With HSE06, we obtain for TiSSe (I2$_{1}$2$_{1}$2$_{1}$, orthorhombic) (+2% uniaxial deformation along [010], cell otherwise fixed) a computed minimum direct energy gap of 2.205 eV.

With N12, we obtain for C$_{4}$H$_{5}$IN$_{2}$O (P$\bar{1}$, triclinic) ((010)-plane biaxial strain: -1.5%) a computed minimum direct energy gap of 3.674 eV.

Calculations on ordered GeSe$_{0.75}$Te$_{0.25}$ (Pm, monoclinic) with evGW0@r2SCAN yield a computed minimum direct energy gap of 0.998 eV.

With GW (G0W0 from r2SCAN), we obtain for graţianite (MnBi$_{2}$S$_{4}$) (opposite spins on successive (001) layers) a computed minimum direct energy gap of 1.721 eV.

Calculations on KSbN$_{2}$ (Fd$\bar{3}$m, cubic) with HSE06 yield a computed minimum direct energy gap of 1.483 eV and a 50th-percentile optical transition energy of 6.859 eV.

Calculations on Cd4Hf3SnO12 (P-1) with HSE06 yield a computed minimum direct energy gap of 3.751 eV and a 50th-percentile optical transition energy of 9.731 eV.

With DD-r2SCANH, we obtain for X2-Sc$_{2}$SiO$_{5}$ (C2/c, monoclinic) a computed minimum direct energy gap of 7.580 eV.

With r2SCAN+D3(BJ), we obtain for Ga4Al4Te3SeS4 (P3m1) (-4.5% uniaxial strain along [11-20], other dimensions held) a computed minimum direct energy gap of 0.594 eV.

Calculations on vacancy-ordered double perovskite Cs$_{2}$TeBr$_{6}$ with HSE06 yield a computed minimum direct energy gap of 3.028 eV, a G$_{Hill}$ of 4.63 GPa, a VRH Young's modulus of 11.54 GPa, an elastic tensor component C$_{11}$ of 12.61 GPa, an elastic tensor component C$_{12}$ of 5.09 GPa and an elastic tensor component C$_{44}$ of 5.32 GPa.

Calculations on In3Ga3PAs5 (R3) (-0.5% uniaxial strain along [0001]) with r2SCAN yield a computed minimum direct energy gap of 0.166 eV.

Calculations on MgBe$_{4}$SSe$_{4}$ (R3m, rhombohedral) ((10$\bar{1}$0)-plane biaxial strain: +3%) with evGW@r2SCAN yield a computed minimum direct energy gap of 4.116 eV.

Experimentally, unstrained AgGaO2 (β, Pna21) has a band gap of 2.1 eV. With HSE06, we obtain for alpha-AgGaO$_{2}$ (R$\bar{3}$m, rhombohedral) ((0001)-plane biaxial strain: +2.25%) a computed minimum direct energy gap of 3.431 eV, a strain energy E$_{s}$ of 10.92 meV/atom and a mean biaxial stress (tension positive) of 6.382 GPa.

Calculations on GaAl$_{4}$PAs$_{4}$ (R3m, rhombohedral) ([1$\bar{1}$00], [11$\bar{2}$0] shear strain component = +1.12%) with HSE06 yield a computed minimum direct energy gap of 2.261 eV.

Measurements on unstrained InSe (layered) find a smallest direct gap of 1.42 eV (optical). With HSE06+D3, we obtain for InSe (C2/m, monoclinic) (+1% [100] uniaxial strain) a computed minimum direct energy gap of 2.022 eV, a strain energy E$_{s}$ of 0.600 meV/atom and a σ$_{uniaxial}$ (tensile > 0) of 0.605 GPa.

With HSE06+D3(BJ), we obtain for C$_{7}$H$_{6}$N$_{2}$O$_{8}$ (C2, monoclinic) a computed minimum direct energy gap of 3.518 eV.

With PBEsol, we obtain for Pb$_{3}$Cd$_{2}$S$_{5}$ (I4/mmm, tetragonal) ((100) biaxial strain, ε$_{∥}$ = +1.5%, ε$_{⊥}$ = 0) a computed minimum direct energy gap of 0.604 eV.